Computed values

[PBE0-D3(BJ)] gaseous BH2(iBu): d(B-H), centre to ligand = 1.198 angstrom, d(B-C), centre to ligand = 1.548 angstrom, IAO net atomic charge on the central boron atom = 0.06 e, QTAIM atomic charge q(B) at the central atom = 1.93 e